Calculated properties

Crystal, Symmetry, System, Functional, Remark, Highest zone-center phonon [cm⁻¹]
C4SiTi2V, P3m1, at the lattice parameters of WTi2SiC4, r2SCAN, without LO-TO splitting, 745
PdTa5, P4/mmm, -, PBEsol, without LO-TO splitting, 175